DFT results

Within r2SCAN+rVV10, the reaction O-H* + Si(OEt)4 → O-Si(OEt)3* + EtOH (first ligand exchange) on amorphous SiO2 with 4.1 OH groups per square nanometer (lateral cell area of 1.45 nm²) (remark: this method missed its lab check on barriers; one patch of a glass that a learned potential made) is found to have a transition-state energy relative to the adsorbed state of 1.36 eV, an E_TS − E(separated reactants) of -0.15 eV and a barrier for the back reaction of the adsorbed products of 1.36 eV. Within harmonic transition-state theory on rev-vdW-DF2, the reaction Ti(N(CH3)2)4* → Ti(N(CH3)2)3* + N(CH3)2* on Si-terminated C54-TiSi2(111) precovered with 8.8 Si per nm² (lateral cell area: 1.82 nm²) (remark: this method missed its lab check on clean surfaces' barriers; the surface itself rearranges; the barrier may be far too high, as the path may not begin at the reactant's lowest pose; the search may have missed a lower arrangement of the layer; DFT didn't follow the whole path) is found to have a log10 k_b (s⁻¹ per site, unit coverages) at 300 °C of 2.7. Within r2SCAN ΔSCF, B on C's site next to a vacancy of C in C (Fd-3m) (charge +1, atom: B with 3 C at 1.54 Å, part of the defect) (remark: such values missed their lab check, which had only other elements; less sure, as charge may have moved towards the hole) is found to have a B 1s binding energy minus that of boron substituting for carbon in charge state -1 of 3.15 eV and a final-state screening term in ΔE_B(B 1s) relative to B_C(q = -1) of -0.50 eV. Within scalar-relativistic Hartree-Fock, the aluminum–scandium neutral-atom pair in isolation (lowest state found, referenced to the free atoms) (remark: not checked against measurements) is found to have an interaction energy ΔE_int at 0.15 Å of 9688.6 eV, an interaction energy ΔE_int at 0.2 Å of 5554.0 eV, an interaction energy ΔE_int at 0.25 Å of 3497.7 eV, an interaction energy ΔE_int at 0.3 Å of 2387.2 eV, an interaction energy ΔE_int at 0.35 Å of 1706.6 eV and an interaction energy ΔE_int at 0.4 Å of 1201.6 eV. Within optB88-vdW//r2SCAN+rVV10, the reaction N-H* + BCl3 → N-BCl2* + HCl on amorphous Si3N4 with 4.3 NH2 and 4.3 NH per nm² (1.16 nm² cell) (remark: r2SCAN+rVV10 missed its lab check on barriers; includes a surface proton's move; its edge-sharing tetrahedra may be unusually reactive; one patch of a glass that a learned potential made; the slab has a lower form) is found to have a ΔE‡ (from the adsorbed state) of 0.58 eV. the silicon–chromium neutral-atom pair in isolation (lowest state identified, atoms colliding head-on, vs. initial relative kinetic energy) was studied in scalar-relativistic ωB97M-V (remark: not checked against measurements), where its r_min at 1 eV equals 1.752 Å, its r_min at 3 eV equals 1.618 Å, its r_min at 10 eV equals 1.395 Å, its r_min at 30 eV equals 1.159 Å, its r_min at 100 eV equals 0.908 Å and its r_min at 300 eV equals 0.674 Å. Within CCSD(T)//ωB97X-D3(BJ), the gas-phase dissociation Si(OtBu) → Si + OtBu (remark: not checked against measurements) is found to have a bond strength (BDE, 0 K) of 4.62 eV. An O atom (neighbours Ga at 1.87 Å (which has 4 O), Ga at 1.95 Å (4 O), Ga at 2.14 Å (5 O), Ga at 2.30 Å (6 O); 3.93 Å from the defect) at an O vacancy holding one H (charge +1; as H on metal; the missing O was bonded to 1 In and 2 Ga; nearest metals Ga at 1.9 Å, In at 2.5 Å, Ga at 2.9 Å, Ga at 2.9 Å and Ga at 3.3 Å) in amorphous In-Ga-Zn oxide (In:Ga:Zn = 1:4:1) was studied in r²SCAN (remark: not checked against measurements; a learned potential made the glass; without the cell's charged background, about 0.2 eV higher per unit of positive charge; with the core hole its sign may differ), where its O 1s binding energy shift in the initial-state approximation, relative to the O mean in the pristine film equals 0.37 eV and its initial-state contribution to the O 1s binding energy shift, referenced to the same atom with no defect present equals 0.91 eV. Within PBEsol, interstitial oxygen (O_i) in dizirconium silicide (No. 140) (remark: not checked against measurements) is found to have a ΔE_f relative to the most stable O site (Zr-rich limit set by E_f = 0 for a native defect) of 0.00 eV, a ΔE_f relative to the most stable O site (Si-rich limit set by E_f = 0 for a native defect) of 0.00 eV and a defect formation energy relative to the lowest-energy O site, with chemical potentials halfway between their extremes of 0.00 eV. gaseous GaH3(C2H4) (name: (ethylene)trihydridogallium) was studied in ωB97X-D3(BJ), where its Ga Hirshfeld charge equals 0.26 e, its Hirshfeld net atomic charge of each hydrogen atom bonded only to the central gallium atom equals -0.14 e and its Hirshfeld group charge of the ethene (C2H4) moiety equals 0.16 e. Within optB88-vdW//rev-vdW-DF2, *CH3CH(CH)NC(CH3)NCH(CH2)CH3 + *O → *CH3CH(CH)NC(CH3)NCH(CH)CH3 + *OH on Co(0001) (remark: the same calculation in rev-vdW-DF2 missed its lab check; the barrier may be far too high, as the path may not begin at the reactant's lowest pose) is found to have an activation barrier from reactants adsorbed at infinite separation of 1.36 eV. Within r2SCAN+rVV10, a single Ru adatom on Cu(111) with a quarter monolayer of S (remark: not checked against measurements; functionals disagree on its spin; the added element's arrangement is assumed) is found to have an activation energy for adatom hopping along the easiest direction of 0.624 eV. Within r2SCAN+rVV10, h-BN-like GaN with 8.33% Gd substitution on the cation sublattice, layers constrained to be planar (in-plane cell vectors of the wurtzite phase's (0001) plane scaled by 0% biaxial strain, one special quasi-random Ga44Gd4N48 cell) is found to have an effective CN of Ga of 3.1, an average bond length of Ga of 1.858 Å, an effective CN of Gd of 4.2, an average bond length of Gd of 2.210 Å, an effective CN of N of 2.9 and an average bond length of N of 1.861 Å. Within r2SCAN+rVV10, a 180° domain wall on the (010) plane of Pca2_1 ZrO2 (Pbca-like wall (tetragonal pattern reversed, polar layers in register), +2% biaxial strain across the polar axis) is found to have an average bond length of Zr in the domain interior of 2.181 Å, an average zirconium bond length at the domain wall of 2.177 Å and a ⟨d(Zr)⟩, saddle point of wall motion of 2.169 Å. Within HISS, an O vacancy in amorphous Ga2O3 (remark: a learned potential made the glass; not checked against measurements) is found to have a σ of ε(+2/0) over sites of 0.40 eV, a σ of ε(+2/0) over sites, after any downhill hop at each charge of 0.35 eV and an inter-site standard deviation of the ε(+2/0) transition level, same-site charge states of 0.37 eV. Within LDA, wurtzite ZnO with Be on 25% of the cation sites ((0001) film at +1% biaxial strain, one quasi-random Zn36Be12O48 cell, single domain) (remark: not checked against measurements) is found to have an elastic modulus C11 of 247 GPa, an elastic modulus C12 of 131 GPa, an elastic modulus C13 of 118 GPa, an elastic modulus C33 of 251 GPa and an elastic modulus C44 of 54 GPa.